{"formula": "YGaN2", "sg": "R-3m", "xc": "GGA-PBEsol", "θD from the mean sound velocity [K]": 392.3}
{"formula": "B₂FePt₃", "sg": "No. 42", "xc": "DFT-LDA", "computed energy gap [eV]": 0.00}
{"formula": "CoMnO₆Y₂", "sg": "No. 187", "xc": "GGA-PBE", "net magnetic moment μ [μ_B/atom]": 0.57}
{"formula": "Ba₂O₆TaTi", "sg": "No. 123", "case": "-1% biaxial strain parallel to (110)", "xc": "GGA-PBEsol", "computed energy gap [eV]": 0.00}